Calculated properties

Calculations on ZrRhGa (space group #194) with r²SCAN+SOC yield a ΔEf of -0.8 eV per atom.

With DFT-PBEsol, we obtain for KNaTl2Cl8 (space group #82) (-3% uniaxial strain along [100]) a strain energy Es of 1.385 meV/atom and a tension-positive uniaxial stress of -0.490 GPa.